We ran PBEsol on Ti segregated at the Σ9 (221)[1-10] symmetric tilt grain boundary in fcc Cu (solute coverage of one atom per 0.77 nm²) (remark: the same calculation in r2SCAN missed its lab check) and found that its min E_seg vs. substitutional solute in bulk Cu (E_seg < 0: segregation favored) is -0.24 eV.